compound & space group & case & functional & remark & result & observed \\
\hline
HfInPo & P4/nmm, no. 129 & - & r2SCAN+rVV10 & - & volume 30 Å³/atom & - \\
SrV2O5 & P212121 & - & r2SCAN+U & - & largest atomic moment 1.44 μB; magnetisation 0.23 T; lead of parallel spins over the best other order 2 meV per magnetic atom & - \\
Cu$_2$GaBS$_4$ & I$\bar{4}$2m, no. 121 & - & derived from AFQMC on cohesion (with the RPA's size correction) & - & correlation contribution to the cohesive energy 1.87 eV per atom & - \\
LaYIn$_4$ & Imm2, no. 44 & - & r²SCAN & the magnetic order is undecided & net magnetic moment 0.1 μB/atom & - \\
BaRu$_2$O$_5$ & Cmmm, no. 65 & - & r²SCAN & - & largest atomic moment 0.82 μB; magnetisation 0.00 T; lead of parallel spins over the best other order -117 meV per magnetic atom & - \\
NiW$_2$O$_7$ & C2/m, no. 12 & - & r2SCAN+U+rVV10 & - & calculated least direct gap 2.25 eV & - \\
CoO$_2$H & Pbcn, no. 60 & - & HSE06 & - & calculated band gap 3.7 eV & - \\
CsHgTeO$_3$ & R$\bar{3}$m, no. 166 & (01$\bar{1}$8) face & r²SCAN & - & surface energy 0.2 J/m2 & - \\
wurtzite AlN & - & (10$\bar{1}$0) face & r²SCAN & - & surface energy 2.4 J/m2 & - \\
NiPdO$_3$ & Cmmm, no. 65 & - & r²SCAN & - & largest atomic moment 0.62 μB; magnetisation 0.04 T; size of the spin polarisation at Fermi level 57 % & - \\
Fe$_2$O$_3$ & P1, no. 1 & - & r2SCAN+U & - & largest atomic moment 3.99 μB; magnetisation 0.96 T; lead of parallel spins over the best other order -175 meV per magnetic atom & Fe2O3 (cubic spinel, Fd-3m): saturation magnetisation = 0.503 T (approximate, acicular particles); Fe2O3 (α, R-3c): ordered moment = 4.9 μB (for Fe, 4.2 K) \\
Mg$_2$SeBr$_2$ & R$\bar{3}$m, no. 166 & - & diffusion Monte Carlo on cohesion (with LDA's fixed nodes) & - & cohesive energy by diffusion Monte Carlo 3.37 eV per atom & - \\
Mo$_5$Si$_2$ & C2, no. 5 & - & r²SCAN & - & calculated band gap 0.0 eV & - \\
Ti$_5$Ni$_8$Ga$_3$ & Pm$\bar{3}$m, no. 221 & (111) face, nonmagnetic calculation & PBEsol & - & surface energy 2.1 J/m2 & - \\
Hf$_4$PtSi$_5$ & P2$_1$/m, no. 11 & - & r²SCAN & - & volume 17 Å³/atom & - \\
VPd6Tl & Fm-3m & - & r²SCAN & - & volume 16 Å³/atom & - \\